According to HSE06 on r2SCAN geometries, an O atom (bonded to 3 In and 1 Zn; 2.77 Å from the defect) at interstitial H (charge +1; as a hydroxyl; nearest metals Zn at 2.7 Å, In at 2.7 Å, In at 2.9 Å, Zn at 3.0 Å and In at 3.2 Å) in a-InZnO (In:Zn = 2:1) (remark: such values missed their lab check; a learned potential made the glass) has a quadrupole coupling C_Q of ¹⁷O of 3.97 MHz. According to HSE06 on r2SCAN geometries, an O atom (bonded to 1 In and 2 Ga at 1.84 to 2.14 Å) in amorphous InGaZnO4 (defect-free, quenched sample 7) (remark: such values missed their lab check; a learned potential made the glass) has a quadrupole coupling C_Q of ¹⁷O of 4.01 MHz.